When the band of the Ge-H stretch of GeH bonded to three Si (one mode per cell) at the reacting site before the step H* + H* → H2(g) (at neighbouring atoms of two dimers in one row (Si-H and Ge-H)) on otherwise clean Si(001)-2×1 (2.4 nm² cell) is calculated with r2SCAN+rVV10, the vibrational frequency in the harmonic approximation is 2086 cm-1, the anharmonicity-corrected wavenumber (Morse model) is 2006 cm-1 and the harmonic frequency with H replaced by D is 1485 cm-1.

When the band of the torsion of OH bonded to Si (2 modes per cell) at the reacting site before the step Hf-O-H* + SiCl4 → Hf-O-SiCl3* + HCl (earlier: HfCl4 binds at O-H and loses Cl as HCl, then H2O replaces the grafted group's Cl with OH, releasing HCl (three times)) on (101) surface of α-cristobalite SiO2 with 4.9 Q³ silanols/nm² (cell area 1.6 nm²) is calculated with GGA-PBEsol (remark: such values missed their lab check in r2SCAN+rVV10), the ω_harm (intensity-weighted mean) is 869 cm-1.